DFT results

A sheet of WMoTe4 (+2.4% biaxial strain in its plane) was studied in PET-MAD-S 1.6 (machine-learned potential), where its E(ε) − E(0) equals 13.57 meV atom⁻¹ and its avg. in-plane σ2D (tension > 0) equals 2.459 N/m.
trigonal ordered W0.5Mo0.5N (P-3m1) (+1% (10-10) biaxial strain) was studied in MACE-MPA-0 (machine-learned potential), where its E(ε) − E(0) equals 5.095 meV atom⁻¹ and its avg. in-plane stress (+ = tension) equals 8.090 GPa.
Within GFN1-xTB (tight binding), monoclinic ordered ZrSe1.5S0.5 (Cm) (+1% (100) biaxial strain) (remark: doubtful: it relaxed to a cell whose proportions differ from the given one's by over 8%) is found to have an E(ε) − E(0) of 1.439 meV atom⁻¹ and an avg. in-plane stress (+ = tension) of 0.946 GPa.
Within PBE+D3(BJ), In2GaAlN4 (I-4) (+4.5% shear strain between [100] and [001]) is found to have an E(ε) − E(0) of 9.632 meV atom⁻¹ and a stress in shear of 5.167 GPa.
monoclinic In6 Se7 (P2_1/m) (+0.8% (001) biaxial strain) was studied in DFT-r2SCAN, where its E(ε) − E(0) equals 0.735 meV atom⁻¹ and its avg. in-plane stress (+ = tension) equals 0.590 GPa.
Within DFT (LDA), tetragonal Pb3 S1 Sn1 Te3 (P4/mmm) (+0.5% (001) biaxial strain) is found to have an E(ε) − E(0) of 0.703 meV atom⁻¹ and an avg. in-plane stress (+ = tension) of 0.737 GPa.
orthorhombic ordered VW0.5Mo0.5S4 (Pmm2) (+1.5% (010) biaxial strain) was studied in PBE+D3(BJ), where its E(ε) − E(0) equals 5.322 meV atom⁻¹ and its avg. in-plane stress (+ = tension) equals 3.547 GPa.
Within PET-OMAD-S (machine-learned potential), monoclinic Ge4 Pd1 Pt3 (Pm) (+0.75% (010) biaxial strain) is found to have an E(ε) − E(0) of 0.770 meV atom⁻¹ and an avg. in-plane stress (+ = tension) of 1.064 GPa.
tetragonal Ba3 Hf2 O9 Zr1 (P4/mmm) (+3% uniaxial deformation along [001]) was studied in DFT (LDA), where its E(ε) − E(0) equals 11.58 meV atom⁻¹ and its axial stress under uniaxial loading (tensile positive) equals 8.673 GPa.
Within DFT-PBEsol, tetragonal ordered AlP0.5As0.5 (P-4m2) ([110] axis strained by +2%, remaining dimensions unchanged) is found to have an E(ε) − E(0) of 3.066 meV atom⁻¹ and an axial stress under uniaxial loading (tensile positive) of 2.328 GPa.
Within PET-OMat-S+D3(BJ) (machine-learned potential), rhombohedral O3 Ti1 V1 (R3c) (+2% (10-10) biaxial strain) is found to have an E(ε) − E(0) of 6.449 meV atom⁻¹ and an avg. in-plane stress (+ = tension) of 4.932 GPa.
monoclinic Pb2 Se4 Si1 (P2_1/c) (+0.75% (001) biaxial strain) was studied in GFN1-xTB (tight binding), where its E(ε) − E(0) equals 0.291 meV atom⁻¹ and its avg. in-plane stress (+ = tension) equals 0.281 GPa.
KLaPdO3 (C2/m) (+1.6% biaxial strain in the (010) plane, other dimensions held) was studied in DFT-PBE, where its E(ε) − E(0) equals 3.489 meV atom⁻¹ and its avg. in-plane stress (+ = tension) equals 2.276 GPa.
Within SCAN, hexagonal S1 Te1 W1 (P-6m2) (+2.4% uniaxial deformation along [11-20]) (remark: doubtful: it includes the strain energy of another functional's geometry) is found to have an E(ε) − E(0) of 2.600 meV atom⁻¹.
trigonal ordered SnS1.25Se0.75 (P3m1) (+2% (0001) biaxial strain) was studied in PET-OMat-S+D3(BJ) (machine-learned potential), where its E(ε) − E(0) equals 7.610 meV atom⁻¹ and its avg. in-plane stress (+ = tension) equals 2.506 GPa.
Within PET-OMat-S (machine-learned potential), cubic Pt3 V1 (Pm-3m) (-1% (111) biaxial strain) is found to have an E(ε) − E(0) of 4.232 meV atom⁻¹ and an avg. in-plane stress (+ = tension) of -4.693 GPa.
hexagonal Ti2 Zr1 (P6/mmm) (+1.5% (0001) biaxial strain) was studied in SevenNet-0 (machine-learned potential), where its E(ε) − E(0) equals 1.495 meV atom⁻¹ and its avg. in-plane stress (+ = tension) equals 0.838 GPa.
tetragonal ordered InP0.5As0.5 (P-4m2) (+1% (001) biaxial strain) was studied in CHGNet 0.3.0 (machine-learned potential), where its E(ε) − E(0) equals 0.502 meV atom⁻¹ and its avg. in-plane stress (+ = tension) equals 0.274 GPa.
A sheet of CaZnCl4 (+0.75% biaxial strain in its plane) was studied in DFT-PBE, where its E(ε) − E(0) equals 0.306 meV atom⁻¹ and its avg. in-plane σ2D (tension > 0) equals 0.287 N/m.
monoclinic Al1 In3 N6 Sc2 (C2/m) ([100], [010] shear strain component = +2.25%) was studied in PET-OMAD-S (machine-learned potential), where its E(ε) − E(0) equals 2.209 meV atom⁻¹ and its stress in shear equals 2.748 GPa.
trigonal ordered CdS0.25Se0.5Te0.25 (P3m1) (+1% (0001) biaxial strain) was studied in DFT-PBE, where its E(ε) − E(0) equals 1.224 meV atom⁻¹ and its avg. in-plane stress (+ = tension) equals 0.730 GPa.
Within DFT-PBEsol, tetragonal C3 Si1 (P-4m2) ((001) biaxial strain, ε∥ = +2%, ε⊥ = 0) is found to have an E(ε) − E(0) of 12.36 meV atom⁻¹ and an avg. in-plane stress (+ = tension) of 12.52 GPa.
Fe5Pt3Ni4 (Pm) (+2.4% biaxial strain in the (001) plane, other dimensions held) was studied in MACE-MPA-0 (machine-learned potential), where its E(ε) − E(0) equals 18.96 meV atom⁻¹ and its avg. in-plane stress (+ = tension) equals 9.398 GPa.
orthorhombic O6 Pt3 Zn1 (Cmmm) (+1% uniaxial deformation along [100]) was studied in DFT-PBEsol, where its E(ε) − E(0) equals 0.875 meV atom⁻¹ and its axial stress under uniaxial loading (tensile positive) equals 2.689 GPa.